Simulation summary

| Compound | Symmetry | Case | Method | Remark | Result |
|---|---|---|---|---|---|
| scandium–bromine neutral-atom pair in isolation | - | lowest-energy state found, classical scattering from the repulsive branch, Sc incident on Br at rest, as a function of laboratory energy | scalar-relativistic r²SCAN | not checked against measurements | nuclear stopping cross-section εn at an incident energy of 156 eV 297 eV Å²; nuclear stopping cross-section εn at an incident energy of 469 eV 528 eV Å²; nuclear stopping cross-section εn at an incident energy of 1563 eV 860 eV Å²; nuclear stopping cross-section εn at an incident energy of 4688 eV 1270 eV Å² |
| CH3CH2OH* dissociation to CH3CHOH* + H* at the (0001) surface of ruthenium | - | - | r²SCAN+rVV10//rev-vdW-DF2 | the same calculation in rev-vdW-DF2 missed its lab check | reaction barrier measured from the adsorbed reactant 0.63 eV; saddle-point energy with respect to the gaseous reactant -0.39 eV |
| gas-phase dissociation VO(OMe)2 → VO(OMe) + OCH3 | - | - | r²SCAN-D4//ωB97X-D3(BJ) | not checked against measurements | ΔE_diss(0 K) 4.62 eV |
| InGaZnO4 in the amorphous phase | - | Ga atom (with a share of the trapped electrons; neighbours O at 1.90, 1.91, 1.92 and 2.32 Å; nearest metal Ga at 2.71 Å; 1.67 Å from the defect) at an O vacancy (charge 0; the missing O was bonded to 1 In, 2 Ga and 1 Zn; nearest metals Ga at 1.5 Å, Ga at 1.7 Å, Zn at 2.2 Å, In at 2.4 Å and Ga at 3.5 Å) | HSE06 ΔSCF on r²SCAN geometries | not checked against measurements; a learned potential made the glass | Ga 2p BE shift vs. mean Ga BE of the defect-free film -0.08 eV |
| beta-silicon nitride | P63/m | N-on-Si antisite, net magnetization 0 μB (q = -3), 1 μB (q = -4), metastable geometry for q = -3 | DFT-r2SCAN | one charge is never the lowest (negative U); the same atoms are lower as another defect; an unsure charge correction; this method missed its lab check | (3-/4-) level relative to the valence band maximum 3.52 eV; (3-/4-) level's depth below the conduction band minimum 1.47 eV |
| a-In–Ga–Zn–O with cation ratio In:Ga:Zn = 1:1:4 | - | O atom (bonded to 1 In and 3 Zn; 2.66 Å from the defect) at an O vacancy (charge 0; the missing O was bonded to 4 Zn; nearest metals Zn at 1.5 Å, Zn at 1.8 Å, Zn at 1.9 Å, Zn at 2.8 Å and Zn at 3.3 Å) | DFT-r2SCAN | such values missed their lab check; a learned potential made the glass | C_Q(¹⁷O) 1.69 MHz; η (EFG) 0.28 |
| splitting of the Si-H bond of the SiGe model compound Si(GeH3)3-H by the F⁻ anion in water | - | associative pathway, 3 additional explicit waters, etchant concentration 1 mol/L | r²SCAN-D4/SMD//B3LYP-D4 | this method missed its lab check | Gibbs free energy barrier at 25 °C (largest rise from the reactants or any preceding minimum) 110.7 kJ mol⁻¹; log10 of the Eyring rate constant per bond (s⁻¹) at 25 °C and 1 M etchant -6.6 |
| sinoite (disilicon dinitride oxide) | - | oxygen divacancy, charge +1, spin 1/2, about Cs symmetry, nucleus: Si with 1 O at 1.63 Å and 3 N at 1.71 to 1.76 Å, 2.94 Å from the atom with the most spin, mean of 2 alike | DD-PBE0 on HSE06 geometries | this charge is never the stable one; the isotropic part lacks core polarization | Si-29 contact hyperfine constant -4.54 MHz; ²⁹Si anisotropic hyperfine parameter b (with A∥ = a + 2b) -0.61 MHz |
| O vacancy with added NH near the a-HfO2/a-In2O3 interface | - | within non-crystalline In2O3, 0.6 Å from interface no. 1 | HISS | one site in one model; the glass itself may hold the carrier; the passivant doesn't stay bonded at the defect; includes a wider rearrangement of the stack; the same calculation in HSE06 missed its lab check | +4/+2 trap level above the valence band edge of amorphous In2O3 2.08 eV |
| H2S on the bare gold (111) surface | - | adsorbed without dissociation, 0.86/nm² | RPBE | the same calculation in r2SCAN+rVV10 missed its lab check; the real surface's reconstruction is left out | Ead (negative values indicate attraction to the surface) -0.02 eV |
| baddeleyite-type hafnium oxide | - | missing O atom adjacent to In replacing Hf, oxygen site having 3 hafnium neighbours, mean distance 2.08 Å, excess of spin-up over spin-down worth 1 μB at charge +2 and 0 μB at charge +1 | HISS | such values missed their lab check | effective phonon energy ħΩ in charge state +2, along the +2/+1 configuration coordinate 28 meV; reorganisation energy λ for q = +1, starting at the q = +2 equilibrium geometry 1.52 eV; electron–phonon coupling strength (Huang–Rhys factor) in charge state +1, from the geometry of charge state +2 44; effective phonon energy ħΩ in charge state +1, along the +2/+1 configuration coordinate 30 meV; emission FWHM at 0 K for electron capture in charge state +2 0.58 eV |
| gaseous BH3 | - | name: borane | ωB97X-D3(BJ) | - | Hirshfeld atomic charge of B 0.18 e; Hirshfeld charge per H atom -0.06 e |
| a-In–Ga–Zn–O with cation ratio In:Ga:Zn = 3:1:2 | - | In atom (with a share of the trapped electrons; neighbours O at 2.11, 2.15, 2.16, 2.28 and 2.41 Å; nearest metal In at 2.98 Å; 2.26 Å from the defect) at an O vacancy holding one H (charge -1; as H on metal; the missing O was bonded to 4 In; nearest metals In at 1.9 Å, In at 2.0 Å, In at 2.3 Å, In at 2.3 Å and Ga at 3.5 Å) | DFT-r2SCAN | a learned potential made the glass; metals trap two of the electrons, and in HSE06 such forms are almost never as stable as charge +1 | change in s-orbital occupation in the atomic sphere relative to the same atom in the defect-free structure 0.06 |
| clean Si(001)-2×1 with one Sn atom just underneath the site | - | reaction PH3(g) → PH2* + H* (dissociative adsorption) at the two atoms of one dimer (bare Si and bare Si), in-plane supercell area 2.36 nm² | transition-state theory on RPBE//r²SCAN+rVV10 | r2SCAN+rVV10 missed its lab check on barriers | log rate (base 10, s⁻¹ per free site) with the gas at 1 Torr as the initial state, at 400 °C 2.0; log rate (base 10, s⁻¹ per free site) with the gas at 1 Torr as the initial state, at 600 °C 2.1; log rate (base 10, s⁻¹ per free site) with the gas at 1 Torr as the initial state, at 800 °C 2.2; log rate (base 10, s⁻¹ per free site) with the gas at 1 Torr as the initial state, at 1000 °C 2.3 |
| gas-phase dissociative ionization e⁻ + CoCp(OH2) → CoCp⁺ + H2O + 2 e⁻ | - | - | PBE0-D3(BJ)//ωB97X-D3(BJ) | not checked against measurements | thermodynamic energy threshold E_thr at 0 K 7.45 eV |
| reaction hfac* + O* → CF3C(O)CC(CF3)O* + OH* on Ir(211) | - | hfac: hexafluoroacetylacetonate | r²SCAN+rVV10//rev-vdW-DF2 | the same calculation in rev-vdW-DF2 missed its lab check; a much lower path may exist | activation energy relative to the separately adsorbed reactants 1.85 eV |